Simulation summary

When an O atom (bonded to 2 In and 2 Zn at 1.91 to 2.20 Å) in amorphous In-Zn mixed oxide with a molar In-to-Zn ratio of 1:5 (pristine structure from quench run 4) is calculated with LAK on r2SCAN geometries (remark: such values missed their lab check; a learned potential made the glass; the sign means little, as η is near 1), the quadrupole coupling C_Q of ¹⁷O is 1.11 MHz.
When an O atom (bonded to 4 In at 2.13 to 2.27 Å) in amorphous In-Zn mixed oxide with a molar In-to-Zn ratio of 1:2 (pristine structure from quench run 3) is calculated with LAK on r2SCAN geometries (remark: such values missed their lab check; a learned potential made the glass), the quadrupole coupling C_Q of ¹⁷O is 1.63 MHz.